Calculations on one H2O molecule in HfAl2O5 in the amorphous state (at one cell's bottleneck, centred 1.73 Å from the nearest atom of the undisturbed glass, closest contact H to O 1.30 Å) with PBE0-D3(BJ) on r²SCAN+rVV10 geometries (remark: not checked against measurements; a learned potential made the glass; for the intact gas, which may also react with the glass; counted from a lower form of the glass) yield a diffusion energy barrier ΔE_diff (top of the easiest pathway through the glass, with the lowest-energy site as zero) of 2.01 eV.
Calculations on an O atom (bonded to 1 In, 1 Ga and 1 Zn; to 1 In, 1 Ga and 2 Zn without the defect; 1.64 Å from the defect) at interstitial H (charge +1; as a hydroxyl; nearest metals Zn at 2.4 Å, Zn at 2.5 Å, Zn at 2.7 Å, In at 3.1 Å and Ga at 3.4 Å) in low-density amorphous InGaZnO4 (5.53 g/cm³) with LAK on r²SCAN geometries (remark: such values missed their lab check; a learned potential made the glass; includes a lasting rearrangement of the glass; the sign means little, as η is near 1) yield a ¹⁷O quadrupolar coupling constant C_Q of 2.95 MHz.
With LC-ωPBE-D3(BJ)/SMD//B3LYP-D4 with no outer waters, we obtain for the aqueous conversion of [Al(C5H8NO4)(OH)(H2O)4]⁺ (octahedral, singlet, ligand bound by 1 carboxyl O, protonated at amine N) to [Al(C5H7NO4)(H2O)3]⁺ (octahedral, singlet, ligand bound by 1 amine N and 2 carboxyl O) (balanced by liquid water; ligand, in any protonation state: L-glutamate) (remark: not checked against measurements) a standard Gibbs free energy change at 25 °C of -22.6 kJ/mol.
With r²SCAN+rVV10, we obtain for the reaction Si-Si + NH3 → Si-NH2 + H-Si of one molecule with one Si-Si bond in hydrogenated amorphous SiC with 42 atomic percent hydrogen (simulated as Si40C44H60) (at one 2.39 Å bond picked for a low product, with the attacked Si bonded to 1 H, 2 C and 1 Si, and the leaving Si to 2 C and 2 Si at angles of 95°, 115° and 130° to the bond) (remark: this method missed its lab check on reaction energies; the glass is a bond-switching model) a product-state energy with the free molecule plus empty glass as the zero of energy (negative = more stable) of -0.38 eV.
With rev-vdW-DF2, we obtain for atomic I adsorbate/Rh(111) system (remark: this method missed its lab check on binding energies) a harmonic free energy of adsorption at 10 Pa and 200 °C of -2.38 eV, a harmonic free energy of adsorption at 10 Pa and 300 °C of -2.17 eV and a harmonic free energy of adsorption at 10 Pa and 400 °C of -1.96 eV.
With LDA, we obtain for Al0.67Sc0.33N in the zinc blende structure with calcium occupying 12.5% of the cation sites and compensating vacancies at 4.17% of the nitrogen sites (stress-free, one quasi-random Al26Sc16Ca6N46 cell) (remark: the same calculation in HSE06 missed its lab check) a calculated band-gap energy (counting any defect levels) of 1.60 eV.
Calculations on dissociative ionization of gaseous ZnBrI into ZnI + Br⁺ + 2 e⁻ by electron impact with PBE0-D3(BJ)//ωB97X-D3(BJ) (remark: not checked against measurements) yield a thermochemical threshold E_th(0 K) of 15.50 eV.
Calculations on oxygen vacancy in amorphous In–Zn–O (In:Zn = 1:5) (150-atom sample no. 3, Fermi level at the conduction band minimum, against ½O2) with HSE06 (remark: a learned potential made the glass; not checked against measurements; corrected for the glass's own relaxation; a lower path may be missing) yield an E_f + E_m (lowest formation energy, long-range migration barrier), q = +2 of 3.19 eV.
Calculations on a free-standing (-101) slab of monoclinic (P21/c) ZrO2 with 8 cation layers (with 3 NH3 taken up on each face per 35 Å² cell) with PBEsol on r²SCAN+rVV10 geometries (remark: not checked against measurements; some molecules are loosely bound and turn easily; sensitive to the arrangement of H) yield an abs(E_vac(top face) − E_vac(bottom face)) of 0.42 eV.
Calculations on gaseous MoOBr2⁻ (doublet, anion of: dibromooxomolybdenum) with ωB97X-D3(BJ) yield a vibrational wavenumber in the harmonic approximation (mode 1 out of 6, lowest first) of 63 cm^-1, a vibrational wavenumber in the harmonic approximation (mode 2 out of 6, lowest first) of 122 cm^-1, a vibrational wavenumber in the harmonic approximation (mode 3 out of 6, lowest first) of 169 cm^-1, a vibrational wavenumber in the harmonic approximation (mode 4 out of 6, lowest first) of 219 cm^-1, a vibrational wavenumber in the harmonic approximation (mode 5 out of 6, lowest first) of 302 cm^-1 and a vibrational wavenumber in the harmonic approximation (mode 6 out of 6, lowest first) of 1068 cm^-1.
Calculations on Be-for-B substitution in a suspended h-BN monolayer with r²SCAN+rVV10 (remark: depends on the cell's size; not checked against measurements) yield a formation energy when neutral (from hcp Be and α-B) of 3.53 eV.
With r²SCAN+rVV10, we obtain for the reaction H* + H* → H2(g) (recombinative desorption) at neighbouring atoms of two dimers in one row (Si-H and Si-H) on otherwise clean Ge(001)-(2×1) with a Si top layer (2.56 nm² cell) (remark: this method missed its lab check on barriers; a bare dimer is flat rather than buckled in some state; a state with two lone dangling bonds may have a lower, spin-polarized form) an activation energy of 2.27 eV and an energy barrier of the reverse surface reaction, from adsorbed products of 0.20 eV.
Calculations on HfCl4 adsorbed on a full inhibitor layer of ethanethiol (bound by EtSH + OH* → C2H5S* + H2O; 3.3 per nm²), less one molecule per cell, on amorphous HfO2 surface bearing 6.7 OH groups per nm² (1.19 nm² cell) with transition-state theory on optB88-vdW//r²SCAN+rVV10 (remark: not checked against measurements; one patch of a glass that a learned potential made; with estimated vibrations) yield an Arrhenius activation energy of molecular desorption at 250 °C of 1.95 eV, a base-10 logarithm of the rate constant for desorption of the intact molecule in s⁻¹ at 150 °C of -5.1, a base-10 logarithm of the rate constant for desorption of the intact molecule in s⁻¹ at 250 °C of -0.6 and a base-10 logarithm of the rate constant for desorption of the intact molecule in s⁻¹ at 350 °C of 2.4.
Calculations on a Cl adatom on Cu(111) with transition-state theory on RPBE with r²SCAN+rVV10's prefactor (remark: the same calculation in r2SCAN+rVV10 missed its lab check on barriers; only a scale, as the barrier is under 3 kT) yield a per-path rate constant for hopping in the lowest-barrier direction at 25 °C of 2.9e+11 s⁻¹, a per-path rate constant for hopping in the lowest-barrier direction at 100 °C of 4.4e+11 s⁻¹, a per-path rate constant for hopping in the lowest-barrier direction at 250 °C of 7e+11 s⁻¹ and a per-path rate constant for hopping in the lowest-barrier direction at 400 °C of 9.1e+11 s⁻¹.
With r²SCAN + harmonic transition-state theory, we obtain for a Ge dangling bond (backed by two Si and one Ge) near the interface of SiO2 on relaxed Si0.25Ge0.75(001) (1.4 Å into the Si0.25Ge0.75 from interface 1, total charge 0, reaction: Ge• + H2 → Ge-H + H) (remark: one path at one site in one model; the released atom ends up bonded, not free; only H's modes are counted; no tunnelling; the same calculation in HSE06 missed its lab check) a ratio of forward rate constants for H and D, k_f(H)/k_f(D), at 125 °C of 4.9, a ratio of forward rate constants for H and D, k_f(H)/k_f(D), at 400 °C of 2.9, a deuterium kinetic isotope effect (k_H/k_D) for the backward reaction at 125 °C of 3.9 and a deuterium kinetic isotope effect (k_H/k_D) for the backward reaction at 400 °C of 2.2.
With B3LYP-D4/C-PCM, we obtain for the third transition state in the aqueous cleavage of the Si-C bond of Si(OH)3-CH2SiH3 (a cluster model of SiC or SiCO) by acid hydrolysis with H3O⁺ (3 further explicit waters, etchant at 1 mol/L, dissociative path; at this point: H transfer) a Si(central)–C(leaving) bond length of 3.884 Å and an absolute value of the imaginary frequency of 344 cm^-1.